Simulation summary

According to r2SCAN meta-GGA, Pt8Ce (R-3m) has a mass density of 17.15 g/cm3, an energy above the lowest-energy combination of other phases of 111 meV per atom, a cohesive energy of 5.91 eV/atom and a DOS(E_F) of 1.12 per eV per atom.